r²SCAN+U run on monoclinic VSb2F8 (C2/c) finished: mean atoms-in-molecules (AIM) charge on V = 1.63 e, mean atoms-in-molecules (AIM) charge on Sb = 2.22 e, mean atoms-in-molecules (AIM) charge on F = -0.76 e
r²SCAN+rVV10 run on C2H16N2Na4O16P4Zn (P-1) finished: elastic shear modulus = 25.1 GPa, Young's modulus = 64.2 GPa, Poisson ratio (ν) = 0.28, calculated density = 2.46 g/cm³, incompressibility K = 46.7 GPa, universal anisotropy factor AU = 0.77